Computed values

crystal	space group	case	theory	result
Ga$_{2}$La$_{8}$O$_{19}$Ti$_{2}$	Pm	-	HSE06	magnetic moment 0.00 μB per atom
MoZr$_{4}$	I4/m	-	r2SCAN	shear modulus 38 GPa; Young's modulus 100 GPa
N$_{7}$Nb$_{6}$	R$\bar{3}$	-	PBEsol	formation energy -1.23 eV per atom
(NF$_{3}$)$_{2}$·HF	C2	-	BSE on r2SCAN	linear dichroism of the N K edge 24.42 Mb; depth of the N K edge's first peak under the conduction band by the Bethe-Salpeter equation 8.9 eV
Nb3Bi2	R-3m	-	r2SCAN	formation energy 0.01 eV per atom
AlB$_{2}$Fe$_{2}$ MAB phase	-	double counting: fixed, bands: r2scan, kelvin: 600	r2SCAN+DMFT at 600 K with a fixed double counting	resistivity's change with a tenth of the assumed scattering rate 28 %; paramagnet's electronic thermal conductivity at 600 K by DMFT 11.1 W/(m K)
scheelite-type LuO$_{4}$V	I4$_{1}$/a	-	HSE06	formation energy -3.05 eV per atom
Be$_{16}$Li$_{3}$Pd$_{4}$Si	P$\bar{4}$3m	-	r2SCAN	volume 9.5 Å³ per atom
B$_{6}$TaV$_{3}$	Amm2	(111) facet	r2SCAN	surface energy 2.80 J/m²
MnZr(BO3)2	R-3	temperature: 300	r2SCAN+U	share of the heat-carrying phonons' scattering that is by four-phonon collisions at 300 K by the Boltzmann equation in r2SCAN+U 5.0 %; free path beyond which half of the heat is carried at 300 K by the Boltzmann equation in r2SCAN+U 23.1 nm
CdP$_{4}$Si$_{2}$Zn	I$\bar{4}$	-	HSE06	volume 20.1 Å³ per atom
Cs3Na3Be3(BO3)4	R3m	-	PBEsol	magnetic moment 0.00 μB per atom
Bi$_{2}$Mg$_{4}$O$_{9}$	P$\bar{3}$c1	-	G0W0@r2SCAN (with r2SCAN's spin-orbit coupling added)	theoretical least direct gap by G0W0 with spin-orbit coupling 3.40 eV; theoretical excess of the least direct gap over the band gap by G0W0 with spin-orbit coupling 0.04 eV
BeLiP	P4/nmm	element: P	an NMR calculation (GIPAW in PBEsol)	largest span of ³¹P's shielding 110 ppm
half-Heusler GeNiTi	F$\bar{4}$3m	-	r2SCAN	magnetic moment 0.00 μB per atom
Al$_{2}$MgP$_{4}$Si	Pmn2$_{1}$	temperature: 300, grain: 20	HSE06	lattice thermal conductivity in its best direction at 300 K by the Boltzmann equation in HSE06 34.99 W/(m K); mean lattice thermal conductivity with one isotope of each element at 300 K by the Boltzmann equation in HSE06 35.37 W/(m K); share of the heat-carrying phonons' scattering that is by four-phonon collisions at 300 K by the Boltzmann equation in HSE06 6.4 %; free path beyond which half of the heat is carried at 300 K by the Boltzmann equation in HSE06 263.1 nm; lattice thermal conductivity along a at 300 K by the Boltzmann equation in HSE06 34.61 W/(m K); lattice thermal conductivity along b at 300 K by the Boltzmann equation in HSE06 34.70 W/(m K)
LiPd2Ga	P4/mmm	(001) surface	r2SCAN	work function 3.55 eV
Al$_{2}$AsSbTe$_{2}$Zn$_{2}$	P2$_{1}$	-	r2SCAN	volume 27.2 Å³ per atom
dehydroxylated pyrophyllite (Al$_{2}$O$_{11}$Si$_{4}$)	P$\bar{1}$	-	r2SCAN+D4	density 2.61 g/cm³; energy above competing phases 52 meV/atom
ScTiH4	R-3m	-	r2SCAN+rVV10	density 3.38 g/cm³; cohesive energy 3.73 eV/atom; states at Fermi level 0.33 per eV per atom
Sc2Sn3TeO12	Cmm2	-	r2SCAN	theoretical band gap 2.33 eV
Mg$_{5}$SbSi	P4/mmm	(112) facet	r2SCAN	work function 3.54 eV
Ag$_{2}$Zr	I4/mmm	(112) facet	r2SCAN	surface energy 1.57 J/m²
AlGeMo	P3$_{1}$12	-	r2SCAN, with independent particles	film's extinction coefficient k at 365 nm 2.35; film's refractive index n at 365 nm 3.87